Calculated properties

compound & space group & system & functional & remark & result \\
\hline
Si2N2O & Cmc21 & C on N's site next to P on Si's site, charge -1, spin 1/2, about C1 symmetry & r2SCAN on HSE06 geometries & this charge is never the stable one & total net spin on carbon atoms 0.01 electrons; total net spin on nitrogen atoms 0.28 electrons; total net spin on oxygen atoms 0.18 electrons; total net spin on phosphorus atoms 0.46 electrons; total net spin on silicon atoms 0.07 electrons \\
4H-SiC & - & Ga substituting for Si paired with Ga substituting for Si (Ga_Si–Ga_Si), 4H, charge state -1, spin 1/2, hh configuration on the Si sublattice, near-Cs symmetry & PBEsol on HSE06 geometries & - & total net spin on carbon atoms 0.88 electrons; total net spin on gallium atoms 0.05 electrons; total net spin on silicon atoms 0.07 electrons \\
bixbyite In2O3 & Ia-3 & C on O's site next to interstitial H, charge 0, spin 1/2, about C1 symmetry & PBEsol on HSE06 geometries & this charge is never the stable one & total net spin on carbon atoms 0.57 electrons; total net spin on hydrogen atoms 0.06 electrons; total net spin on indium atoms 0.06 electrons; total net spin on oxygen atoms 0.31 electrons \\
monoclinic HfO2 & P21/c & C on O's site next to Mg on Hf's site, charge +1, spin 1/2, on the O site with 3 Hf at a mean 2.08 Å, about C1 symmetry & DD-PBE0 on HSE06 geometries & - & total net spin on carbon atoms 0.59 electrons; total net spin on hafnium atoms 0.06 electrons; total net spin on magnesium atoms 0.05 electrons; total net spin on oxygen atoms 0.29 electrons \\